Calculated properties

Q: What does detailed balance with unit sticking on r²SCAN+rVV10//rev-vdW-DF2 give for AlCp adsorbed on Al/Rh-terminated RhAl(110) (remark: the same calculation in rev-vdW-DF2 missed its lab check on binding energies)?
A: The log10 of the desorption rate constant in s⁻¹ (200 °C) is -21.1, the log10 of the desorption rate constant in s⁻¹ (300 °C) is -14.6 and the log10 of the desorption rate constant in s⁻¹ (400 °C) is -10.1.

Q: What does detailed balance with unit sticking on optB88-vdW//rev-vdW-DF2 give for SiI3CH2CHCH2 adsorbed on Si-terminated IrSi(011) (axes b < a < c) (remark: the same calculation in rev-vdW-DF2 missed its lab check on binding energies)?
A: The log10 of the desorption rate constant in s⁻¹ (200 °C) is 4.9, the log10 of the desorption rate constant in s⁻¹ (300 °C) is 7.5 and the log10 of the desorption rate constant in s⁻¹ (400 °C) is 9.3.

Task: estimate the detailed balance with unit sticking on optB88-vdW//rev-vdW-DF2 result for TiCl4 adsorbed on N/Ti-terminated TiN(100) (remark: the same calculation in rev-vdW-DF2 missed its lab check on binding energies).
Answer: log10 of the desorption rate constant in s⁻¹ (200 °C) -23.6, log10 of the desorption rate constant in s⁻¹ (300 °C) -16.4 and log10 of the desorption rate constant in s⁻¹ (400 °C) -11.3

Q: What does detailed balance with unit sticking on r²SCAN+rVV10//rev-vdW-DF2 give for RuF5 surface species on a RuAl(100) slab with aluminum termination (remark: the same calculation in rev-vdW-DF2 missed its lab check on binding energies)?
A: The log10 of the desorption rate constant in s⁻¹ (200 °C) is -78.7, the log10 of the desorption rate constant in s⁻¹ (300 °C) is -61.8 and the log10 of the desorption rate constant in s⁻¹ (400 °C) is -49.9.